Computed values

trigonal magnesium germanium nitride [P3m1], (112̄0) slab, 9.6 Å slab; DFT-r2SCAN; ionization energy: 5.0 eV
monoclinic AlB₃N₂P₂ [Cm]; HSE06@PBE; calculated energy gap: 2.6 eV
cubic Ti₄C₃N [Pm3̄m]; DFT-PBEsol; a: 4.269 Å
Sr5CaSnGeO2 [Amm2]; SevenNet-0 (machine-learned potential); average volume per atom: 26 A^3/atom
monoclinic Ge₇Si₅ [C2], substitutional Ga impurity at the Si site (next to 2 Ge and 2 Si), Ga doping level: 10%; DFT-r2SCAN; calculated largest gap near EF: 0.663 eV; calculated highest occupied to lowest unoccupied eigenvalue gap: 0.000 eV
orthorhombic InAl₄Sb₅ [Imm2]; PET-OMat-S (machine-learned potential); average volume per atom: 31 A^3/atom
alpha-SnSe [Pnma], sheet, 4 layers; rev-vdW-DF2 (remark: doubtful); energy of cleavage: 0.4 J/m2
monoclinic zirconium chloride [P2/c]; PBE0; calculated energy gap: 5.6 eV
orthorhombic Cd₃S₂Se [Imm2], (010) slab, 6.3 Å slab; HSE06@PBE; calculated energy gap: 2.3 eV
β-beryllium monoxide, (001) slab, 4.0 Å slab; HSEsol; ionization energy: 8.0 eV
rhombohedral Hf₃Si₃N₈ [R3], substitutional Ge impurity at the N site (next to 2 Si), 1-in-16 replacement; DFT-PBEsol; calculated largest gap near EF: 1.180 eV; calculated highest occupied to lowest unoccupied eigenvalue gap: 0.075 eV
tetragonal Zn₃SeTe₂ [I4̄m2], neutral Te antisite on the Se site, simulation box of 30 atoms; DFT-PBEsol; mean outward relaxation of the nearest neighbours around the defect: 0.138 Å; maximum host-atom displacement: 0.139 Å